Sn-substituted InAs (F-43m, 1.56% Sn occupancy on the As site, 2.8×10²⁰ cm⁻³), ordered doping with neutral centers, lattice parameters constrained to undoped r2SCAN+rVV10 values, excluding spin-orbit coupling / TASK on r2SCAN geometries (remark: not checked against measurements; its carriers are neither clearly free nor bound) / doping-induced conduction band edge shift (aligned at the host cores) 0.046 eV / band-unfolding weight of the CBM state 98 % / Sn contribution to the conduction band minimum 0.5 %
the reaction Al(CH3)3* → Al(CH3)2* + CH3* on Al-terminated θ-CuAl2(001) precovered with 2.2 Me-amd per nm², 1.83 nm² cell, Me-amd: N,N'-dimethylacetamidinate / rev-vdW-DF2 (remark: this method missed its lab check on clean surfaces' barriers; the layer has a lower arrangement that the search missed; the clean surface's cell may differ in width) / transition-state energy relative to that on the clean surface, both referenced to the gas phase 0.10 eV